palladium silicide (P$\bar{6}$2m, #189), Pd-rich by 0.2 at.%
functional: RPBE + transition-state theory with r²SCAN vibrations
remark: the same calculation in r2SCAN missed its lab check on diffusion in compounds; the vibrations may not be converged with the k-points; may not be converged with the cell's size; the crystal distorts easily, so it may depend on the cell; may be far off, as the crystal is nearly unstable; a lower path may exist
log10 D$_c$ of whole formula units (D$_c$ in cm²/s, net transport along c, not tracer) at 100 °C: -12.6
log10 D$_c$ of whole formula units (D$_c$ in cm²/s, net transport along c, not tracer) at 300 °C: -9.8
log10 D$_c$ of whole formula units (D$_c$ in cm²/s, net transport along c, not tracer) at 400 °C: -9.1